First-principles data

PBEsol+D3(BJ) gives delafossite AgLuO2 a theoretical min. direct gap of 2.865 eV.
HSEsol gives O6SnSr2Ti in Fm-3m a theoretical min. direct gap of 4.791 eV.